r²SCAN gives Al4Au3GaLa2 [P-4m2, #115] an orbital-resolved DOS at E_F for La 5d (eV⁻¹ per La atom) of 0.69, an orbital-resolved DOS at E_F for La 4f (eV⁻¹ per La atom) of 0.079, an orbital-resolved DOS at E_F for Au 5d (eV⁻¹ per Au atom) of 0.074, an orbital-resolved DOS at E_F for Ga 4s (eV⁻¹ per Ga atom) of 0.038, an orbital-resolved DOS at E_F for Ga 4p (eV⁻¹ per Ga atom) of 0.22 and an orbital-resolved DOS at E_F for Al 3p (eV⁻¹ per Al atom) of 0.28.

r²SCAN+rVV10 gives Cl6EuK2Na [R-3m, #166] a conduction-band effective mass of 6.10 m₀.

r²SCAN+U+rVV10 gives Br8K2Mn3 [C2/m, #12] a shortest Mn–Br bond length of 2.65 Å and a shortest K–Br bond length of 3.19 Å.

r²SCAN predicts that Ge2NiSc2 [P4/mbm, #127] has an ω_p of 2.24 eV, an rms electron group velocity at E_F of 2.62 ×10⁵ m/s, a ρλ of 27.5 ×10⁻¹⁶ Ω m², a minimum plasma frequency of 2.09 eV, a maximum Drude plasma frequency of 2.50 eV and a ρ × λ (best axis) of 22.1 ×10⁻¹⁶ Ω m².

r²SCAN+rVV10 shifted to the HSE06 gap gives BiCaCl6Tl [P-31c, #163] an ordinary refractive index at 589 nm of 1.96 and a real part of the refractive index for E ∥ c at 589 nm of 1.94.

r²SCAN predicts that Ag7Au4Sb [C2/m, #12] has an ω_p of 5.97 eV, an rms electron group velocity at E_F of 10.0 ×10⁵ m/s, a ρλ of 14.4 ×10⁻¹⁶ Ω m², a minimum plasma frequency of 5.61 eV, a maximum Drude plasma frequency of 6.16 eV and a ρ × λ (best axis) of 13.7 ×10⁻¹⁶ Ω m².

r²SCAN predicts that CaZn2 [Imma, #74] has a N(E_F) of 0.46 per eV per atom.

r²SCAN+rVV10 gives CaLaS4Sr2 [P2/m, #10] an unscreened free-carrier plasma energy ħω_p of 3.27 eV, a lowest of the three principal unscreened plasma energies of 3.05 eV, a lowest plasmon excitation energy of 1.45 eV, a spectral width of the transmission window above the plasmon of 0.31 eV, a solar absorptivity of the opaque material of 70 % and a T_vis of a 10 nm film of 93 %.

r²SCAN shifted to the HSE06 gap gives Ag6CaF8 [R-3, #148] a computed absorption onset energy minus bandgap of 0.29 eV, a photon energy hν at the 10 per micron onset of direct absorption of 4.58 eV, an α_direct at λ = 589 nm of 0.00 per μm and an ideal solar conversion efficiency of a 0.5 micron thick PV cell without phonon-assisted absorption of 8.3 %.

r²SCAN predicts that VMn2Pd5 [Pbam] has a local magnetic moment on V of -2.10 μB and a local magnetic moment on Mn of 4.07 μB.

r²SCAN+rVV10 gives the 237Np Mössbauer spectrum of NpTe [Pm-3m] a Np Mössbauer shift δ (w.r.t. NpAl2) of 24 mm/s.

r²SCAN+rVV10 gives ordered GeBr1.5Cl0.5 [C2/m, #12] a shortest Ge–Cl bond length of 2.37 Å and a shortest Ge–Br bond length of 2.54 Å.

r²SCAN predicts that La2Sc2CSb2 [I4/mmm] has a local magnetic moment on La of 0.09 μB and a local magnetic moment on Sc of 0.12 μB.

r²SCAN+rVV10 shifted to the HSE06 gap predicts that AsP2Sb [Cm, #8] has a long-wavelength refractive index of 4.41, a high-frequency dielectric constant of 19.5, a refractive index at 589 nm of 4.79, a birefringence in the long-wavelength limit of 0.160, a birefringence (λ = 589 nm) of 0.868 and a photon energy hν at the 1 per micron onset of direct absorption of 0.49 eV.

r²SCAN predicts that Co3Pd [P63/mmc] has a saturation magnetic polarisation J_s of 1.46 T and a spin polarization at the Fermi level of -38 %.

r²SCAN+rVV10 gives BrCl2Ru [Ama2, #40] a N(E_F) of 0.58 per eV per atom.